Within DFT-r2SCAN, monoclinic Ba2C (C2/m) is found to have a ρ_calc of 3.99 g/cm3, an atomization energy per atom of 3.42 eV/atom and a N(EF) of 0.507 per eV per atom.
Within r²SCAN+rVV10, orthorhombic Pb2F3 (Pmmn) is found to have a volume per atom of 18.6 Å3/atom.